First-principles data

Ta2Nb3Fe [Cmmm] | r2SCAN | elastic constant (C44): 57.3 GPa | elastic constant (C55): 23.9 GPa | elastic constant (C66): 65.3 GPa
Cu5Al6 [Immm] | r2SCAN | elastic constant (C44): 65.6 GPa | elastic constant (C55): 0.5 GPa | elastic constant (C66): 73.5 GPa
tetragonal Hf3ZrAg2 [P4mm, tetragonal] | r2SCAN | elastic constant (C11): 191 GPa | elastic constant (C12): 62.1 GPa | elastic constant (C13): 97.7 GPa | elastic constant (C33): 152 GPa | elastic constant (C44): 73.4 GPa | elastic constant (C66): 45.6 GPa
monoclinic BaLaGaS4 [P2_1/m, monoclinic] | r2SCAN+rVV10 (remark: elastically unstable) | elastic constant (C11): 85.7 GPa | elastic constant (C12): 23.9 GPa | elastic constant (C13): 31.7 GPa | elastic constant (C22): 77.4 GPa | elastic constant (C23): 19.1 GPa | elastic constant (C33): 98.9 GPa
trigonal ZnSnF6 [P-31c, trigonal] | r2SCAN | elastic constant (C11): 58.5 GPa | elastic constant (C12): 14.8 GPa | elastic constant (C13): 30.3 GPa | elastic constant (C33): 103 GPa | elastic constant (C44): 42.9 GPa | elastic constant (C15): -1.6 GPa
hexagonal InHf3N2 [P6_3/mmc, hexagonal] | r2SCAN | elastic constant (C11): 359 GPa | elastic constant (C12): 88.9 GPa | elastic constant (C13): 118 GPa | elastic constant (C33): 288 GPa | elastic constant (C44): 115 GPa
tetragonal ThCo2As2 [P4/nmm, tetragonal] | r2SCAN | elastic constant (C11): 254 GPa | elastic constant (C12): 93.4 GPa | elastic constant (C13): 116 GPa | elastic constant (C33): 267 GPa | elastic constant (C44): 93.9 GPa | elastic constant (C66): 69.5 GPa
rhombohedral NiZrF6 [R-3, rhombohedral] | r2SCAN+U | elastic constant (C15): 0.3 GPa
Y5Ru2Zn [I4/mcm] | r2SCAN | elastic constant (C11): 90.6 GPa | elastic constant (C12): 52.8 GPa | elastic constant (C13): 51.1 GPa | elastic constant (C33): 64.1 GPa | elastic constant (C44): 23.4 GPa | elastic constant (C66): 29.0 GPa
tetragonal NbNi4P2 [P4_2/mnm, tetragonal] | r2SCAN | elastic constant (C11): 337 GPa | elastic constant (C12): 160 GPa | elastic constant (C13): 186 GPa | elastic constant (C33): 338 GPa | elastic constant (C44): 111 GPa | elastic constant (C66): 90.9 GPa
Bi2SbTe [R-3m] | r2SCAN+rVV10 | elastic constant (C11): 73.7 GPa | elastic constant (C12): 39.4 GPa | elastic constant (C13): 55.9 GPa | elastic constant (C33): 62.5 GPa | elastic constant (C44): 32.3 GPa | elastic constant (C14): 22.3 GPa
orthorhombic MoCr2Ge [Ama2, orthorhombic] | r2SCAN | elastic constant (C44): 119 GPa | elastic constant (C55): 104 GPa | elastic constant (C66): 102 GPa